We ran r2SCAN on Be diffusion along the coincidence interface of Rh(111) with Ti-terminated TiN(111) (matched at 16:13 surface cells, rotated by 13.9°, TiN strained by -0.4% and -0.4%) (remark: this method missed its lab check; an idealized interface; metastable, as the host can rebuild around the defect) and found that its activation energy difference relative to bulk diffusion, along the easiest direction is -0.35 eV and its activation energy in the easiest direction minus the bulk value, plus the segregation energy is -0.40 eV. When GB diffusion of Mg in fcc Cu, Σ9 (221)[1-10] symmetric tilt boundary is calculated with PBEsol (remark: the same calculation in r2SCAN missed its lab check; may depend on the cell's width), the activation energy difference relative to bulk diffusion, along the easiest direction is -1.00 eV and the activation energy in the easiest direction minus the bulk value, plus the segregation energy is -1.36 eV. When Cl diffusion along the coincidence interface of Cu(111) with O-terminated α-quartz SiO2(0001) (matched at 4:1 surface cells, rotated by 0°, SiO2 strained by 2.8% and 2.8%) is calculated with r2SCAN (remark: this method missed its lab check; an idealized interface; may depend on the cell's width), the activation energy difference relative to bulk diffusion, along the easiest direction is 0.30 eV and the activation energy in the easiest direction minus the bulk value, plus the segregation energy is -2.08 eV. When Ru diffusion along the Σ5 (210)[001] symmetric tilt grain boundary in fcc Ir is calculated with RPBE (remark: the same calculation in r2SCAN missed its lab check; not relaxed in its magnetic state), the activation energy difference relative to bulk diffusion, along the easiest direction is -1.62 eV and the activation energy in the easiest direction minus the bulk value, plus the segregation energy is -1.64 eV. When Re diffusion along the Σ11 (113)[1-10] symmetric tilt grain boundary in fcc Rh is calculated with RPBE (remark: the same calculation in r2SCAN missed its lab check; not relaxed in its magnetic state), the activation energy difference relative to bulk diffusion, along the easiest direction is -1.56 eV and the activation energy in the easiest direction minus the bulk value, plus the segregation energy is -1.57 eV. When O diffusion along the coincidence interface between Mo (110) and the N-terminated (0001) face of WC-type TaN (surface cell ratio 15:14, misorientation 0.4°, ε1 = 1.4% and ε2 = -0.7% in TaN) is calculated with PBEsol (remark: the same calculation in r2SCAN missed its lab check; an idealized interface; metastable, as the host can rebuild around the defect; the path in the bulk is nearly flat, and its top is unsure), the activation energy difference relative to bulk diffusion, along the easiest direction is 1.86 eV and the activation energy in the easiest direction minus the bulk value, plus the segregation energy is -0.30 eV. We ran PBEsol on Ge self-diffusion along the Σ9 (221)[1-10] symmetric tilt grain boundary in diamond-cubic Ge (Q = 0) (remark: not checked against measurements; a filled level lies in the conduction band, so the defect's own charge may not be the cell's) and found that its activation energy difference relative to bulk diffusion, along the easiest direction is 0.03 eV.